DFT results

4H-SiC, Fe interstitial (Fe<sub>i</sub>), 4H polytype, charge 0, spin 1, about C3v symmetry, nucleus: C with 1 Fe at 1.83 Å and 4 Si at 1.84 to 2.05 Å, 1.83 Å from the atom with the most spin
functional: r2SCAN on HSE06 geometries
remark: in a test radical the isotropic part was over 25% off the all-electron value
¹³C Fermi contact term a: 8.67 MHz
¹³C anisotropic hyperfine parameter b (A∥ = a + 2b): -4.86 MHz

C (Fd-3m), Al on C's site, charge +1, spin 1, about C3v symmetry, nucleus: C with 4 C at 1.53 to 1.55 Å, 2.35 Å from the atom with the most spin, mean of 9 alike
functional: r2SCAN on HSE06 geometries
remark: probably depends on the cell's size; in a test radical the isotropic part was over 25% off the all-electron value
¹³C Fermi contact term a: 6.04 MHz
¹³C anisotropic hyperfine parameter b (A∥ = a + 2b): 2.20 MHz